Calculated properties

antipolar orthorhombic (Pbca) ZrO2 with Si on 6.25% of the cation sites, clamped to the polar phase's (001) plane at +2% biaxial strain, in its own lowest orientation, one quasi-random Zr30Si2O64 cell by r²SCAN+rVV10 -> effective coordination number of Si 3.9, mean Si bond length 1.675 Å, effective coordination number of Zr 6.6, mean Zr bond length 2.158 Å, effective coordination number of O 3.1, mean O bond length 2.094 Å